Calculated properties

Task: estimate the r2SCAN+rVV10 result for a-Al₂O₃-SiO₂ (molar ratio 69.5:30.5) (remark: a learned potential made the glass; this method failed its lab check; its conductivities tend to be low).
Answer: diffuson thermal conductivity (Allen-Feldman) at room temperature 1.38 W/m-K and thermal diffusivity at room temperature 0.586 mm²/s

Q: What does r2SCAN+rVV10 give for a-Hf₀.₇₆Si₀.₁₇Al₀.₀₇O₀.₇₉N₀.₇₉ (remark: a learned potential made the glass; this method failed its lab check; its conductivities tend to be low)?
A: The diffuson thermal conductivity (Allen-Feldman) at room temperature is 0.750 W/m-K and the thermal diffusivity at room temperature is 0.315 mm²/s.